| compound | system | theory | e²qQ/h for ¹¹B [MHz] | quadrupolar asymmetry parameter η_Q | atomic spin population (Voronoi partitioning) [electrons] | site-projected net spin of s character (PAW sphere) [electrons] | local p-channel spin population (PAW-sphere projection) [electrons] |
|---|---|---|---|---|---|---|---|
| c-BN | vacancy-C pair (v_N–C_N), charge +1, spin 1/2, about Cs symmetry, nucleus: B with 4 N at 1.55 to 1.60 Å, 2.41 Å from the atom with the most spin | hybrid DFT (HSE06) | 0.66 | 0.21 | 0.007 | 0.001 | 0.004 |